{"compound": "4H-silver", "system": "-3% strain along the [0001] axis, no transverse cell relaxation", "method": "DFT (r2SCAN)", "remark": "doubtful: the k-mesh, or the interpolation on it, may be too coarse", "energy relative to the unstrained cell [meV/atom]": 9.086, "uniaxial stress, positive in tension [GPa]": -5.525}
{"compound": "YCuSTe", "space_group": "P21/c", "method": "hybrid DFT (HSE06)", "energy of formation [eV per atom]": -1.39}
{"compound": "ordered NbW0.5Mo0.5", "space_group": "Fm-3m", "method": "MS1", "density of states within about 0.2 eV of the Fermi level [states/eV per atom]": 0.564, "mean Fermi velocity [10⁵ m/s]": 8.403}
{"compound": "Co6Mg3Al2Si", "space_group": "Immm", "method": "DFT (r2SCAN)", "longest distance from Mg to its first shell of neighbours [Å]": 2.869}
{"compound": "C10H6As4Te4", "space_group": "Fmmm", "method": "r2SCAN+D3(BJ)", "hole mass (harmonic mean over directions) [m_e]": 0.850}
{"compound": "PtPdTe3Se", "space_group": "P3m1", "method": "DFT (LDA)", "energy of formation [eV per atom]": -0.32}
{"compound": "NdRh3B", "space_group": "Pm-3m", "method": "WC", "remark": "doubtful", "density of states within about 0.2 eV of the Fermi level [states/eV per atom]": 3.690, "spin polarisation near the Fermi level [%]": 88.50}
{"compound": "Pb2SeTe", "space_group": "Pmn21", "method": "DFT (LDA)", "remark": "doubtful", "energy of formation [eV per atom]": -0.45}
{"compound": "V3Ru2", "space_group": "P4/mmm", "method": "SevenNet-0 (machine-learned potential)", "volume [Å³ per atom]": 13.6}
{"compound": "Nb6Cr", "space_group": "C2/m", "method": "DFT (r2SCAN)", "lattice constant a [Å]": 10.23, "lattice constant b [Å]": 3.232, "lattice constant c [Å]": 7.317, "density [g/cm³]": 8.480, "mean distance to the nearest neighbour [Å]": 2.726, "β of the conventional cell [°]": 99.30}
{"compound": "Nb3MoRu2", "space_group": "P4/mmm", "system": "[001] axis strained uniaxially by -0.75%", "method": "revTPSS", "volume [Å³ per atom]": 15.9}
{"compound": "RbKPb2Bi2", "space_group": "P3m1", "method": "DFT (PBEsol)", "lowest optical phonon at the zone centre (negative if imaginary) [cm⁻¹]": 23.53}
{"compound": "IrSnS4", "space_group": "P2/m", "method": "DFT (LDA)", "theoretical band gap [eV]": 0.00}
{"compound": "FeNiLi2", "space_group": "P4mm", "method": "DFT (LDA)", "density of states within about 0.2 eV of the Fermi level [states/eV per atom]": 0.928, "mean Fermi velocity [10⁵ m/s]": 2.818, "spin polarisation near the Fermi level [%]": -31.76, "largest spin moment on one atom [μB]": 2.199}
{"compound": "ordered ZrS1.25Te0.75", "space_group": "Pm", "system": "in the unit cell of Pt4S5Te3", "method": "HSE06+D3(BJ)", "theoretical band gap [eV]": 0.00}
{"compound": "ordered CoCl0.5I2.5", "space_group": "Amm2", "system": "in the unit cell of V2ClI5", "method": "PBEsol+DMFT", "largest lasting moment of a d shell in the paramagnet [μB]": 0.000, "largest instantaneous moment of a d shell [μB]": 1.285}